{"formula": "delta′-SrSiO3 (10-2) surface", "sg": "P2_1/c, No. 14", "xc": "DFT-r2SCAN", "ionisation potential from a semi-local functional [eV]": 5.63, "electron affinity χ from a semilocal functional [eV]": 0.15}
{"formula": "Li2SiO3", "sg": "Cmc21", "case": "(010) surface", "xc": "r2SCAN+rVV10", "ionisation potential from a semi-local functional [eV]": 6.90, "electron affinity χ from a semilocal functional [eV]": 0.86}